| Crystal | Symmetry | Case | Theory | Theoretical lowest direct band-gap energy E<sub>dir</sub> [eV] |
|---|---|---|---|---|
| Ga2Al2P3As | Amm2 | -2.4% uniaxial strain along [010] | PBEsol+D3 | 1.264 |
| YAl<sub>3</sub>N<sub>4</sub> | P3m1, no. 156 | constrained to the InAl<sub>3</sub>N<sub>4</sub> lattice | GW (G0W0@PBE) | 3.653 |
| ordered Sc<sub>0.75</sub>Al<sub>0.25</sub>N | Cmmm, no. 65 | - | r2SCANh | 1.339 |
| ordered AlSb<sub>0.25</sub>As<sub>0.75</sub> | P3m1, no. 156 | - | RPBE+D3 | 0.665 |